When monoclinic HfO5W (C2/m, No. 12) (Cm site ordering, fraction of unlike pairs = 86%) is calculated with LAK (remark: doubtful), the reciprocal of the direction-averaged inverse hole effective mass is 2.118 m₀. When tetragonal Al5TaTi4 (P4/mmm, No. 123) (-0.8% equibiaxial strain in (001)) is calculated with DFT (PBEsol), the N(E) within ~0.2 eV of EF is 0.792 states/eV per atom, the strain energy Es is 1.319 meV/atom and the average in-plane normal stress (+ tensile, − compressive) is -1.601 GPa. When tetragonal ordered NaIn0.5Al0.5Se2 (I-4, No. 82) is calculated with AM05, the Debye characteristic temperature from elastic data is 173.5 K. We ran hybrid DFT (HSE06) on rhombohedral CaH6Rh (R-3m, No. 166) and found that its theoretical band-gap energy is 0.0 eV.